Calculated properties

compound  symmetry  method  remark  result
HfZrTiS6  Cm, No. 8  rev-vdW-DF2  -  hole eff. mass (directional harmonic avg.) 0.624 m0
Na2PbMnP2O8  P-3m1, No. 164  revTPSS  doubtful: it includes the strain energy of another functional's geometry  formation energy from the elements -2.02 eV per atom